Computed values

Calculations on a Sn dopant on a Zr site (Sn_Zr) in monoclinic zirconium dioxide (overall spin moment 1 μB when the defect charge is -1, 0 μB when it is -2) with HISS (remark: one charge is never the lowest (negative U); this method missed its lab check) yield a transition level above valence band (-1/-2) of 4.81 eV and a transition level below conduction band (-1/-2) of 1.33 eV.

Calculations on the S–vacancy pair (S_C–Vac_C) in carbon (C) [Fd3̄m] (overall spin moment 1 μB when the defect charge is -1, 0 μB when it is -2) with HSE yield a transition level above valence band (-1/-2) of 4.60 eV and a transition level below conduction band (-1/-2) of 0.69 eV.

With HSE, we obtain for an Y dopant on an Al site (Y_Al) in rhombohedral LAO [R3̄c] (remark: r2SCAN misplaces the host's 4f levels; the host's gap may be too narrow) a transition level above valence band (+1/0) of 0.32 eV and a transition level below conduction band (+1/0) of 5.16 eV.

With HSE, we obtain for a Fe dopant on a Ga site (Fe_Ga) in ordered Ga₀.₅Al₀.₅Sb [P4̄m2] (ordered alloy) (remark: spin-orbit coupling matters here, and is left out; less sure for a partly filled d or f shell; this method missed its lab check) a transition level above valence band (0/-1) of 0.10 eV and a transition level below conduction band (0/-1) of 0.99 eV.